First-principles data

BI₃ adsorbed on the Mo (110) facet by detailed balance with unit sticking on rev-vdW-DF2 (remark: this method missed its lab check on binding energies; some starts fell apart, so it may be short-lived) => log10 k_des (s⁻¹) at 200 °C 1.1, log10 k_des (s⁻¹) at 300 °C 3.7, log10 k_des (s⁻¹) at 400 °C 5.6